Calculated properties

With optB88-vdW//rev-vdW-DF2, we obtain for the reaction MoO(CH3)Cl3* → MoOCl3* + CH3* on Mo(321) (remark: this method puts whole depositions too far uphill) a reaction energy (each species adsorbed separately) of -1.02 eV.